At the ωB97X-D3(BJ) level, gaseous Sr(OH)2⁺ (doublet, cation of: dihydroxostrontium) shows a r(Sr-O) (center to ligand) of 2.198 Å and an O–Sr–O angle of 61 °.